Calculated properties

compound & symmetry & theory & result \\
\hline
Co$_{4}$NiAl$_{5}$ & P4/m & DFT (PBE) & heat of formation -0.59 eV per atom \\
HfNbV$_{2}$O$_{8}$ & P2 & DFT (PBE) & avg. NN distance at the Nb site (6 neighbors) 2.000 Å \\